- CrV₂O₆ (chromium vanadium oxide) (space group P1̄, #2): r²SCAN+U formation energy per atom -2.35 eV atom⁻¹
- intermetallic SmRu₂ (space group Fd3̄m, #227): DFT (r2SCAN) formation energy per atom -0.21 eV atom⁻¹
- Ca₄TaN₄ (calcium tantalum nitride) (space group P1̄, #2): DFT (r2SCAN) formation energy per atom -1.30 eV atom⁻¹
- C₂La₄S (space group C2/m, #12): r²SCAN+rVV10 formation energy per atom -0.86 eV atom⁻¹
- NaLi₃U₂S₆ (sodium lithium uranium sulfide) (space group C2/m, #12): DFT (r2SCAN) formation energy per atom -1.66 eV atom⁻¹
- K₃Np₂O₇ (potassium neptunium oxide) (space group C2, #5): DFT (r2SCAN) formation energy per atom -2.82 eV atom⁻¹
- AlC₂Ti₃ MAX phase: r²SCAN0 formation energy per atom -0.93 eV atom⁻¹
- PtTe (platinum telluride) (space group R3̄m, #166): PBE0 formation energy per atom -0.44 eV atom⁻¹